Computed values

Within r2SCAN meta-GGA, RaPdPoO6 (space group P312) is found to have an effective hole mass parallel to the ab plane of 8.6 m_0 and a c-axis hole mass m_h,c of 4.8 m_0.